Computed values

* gaseous AsMe2(NEt2)⁺, doublet, cation of: (diethylamino)dimethylarsine: ωB97X-D3(BJ) distance between the central As atom and a coordinating C atom 1.930 Å, r(As-N) 1.820 Å, bond angle ∠(C–As–C) 104 deg, angle subtended at As by C and N 103 deg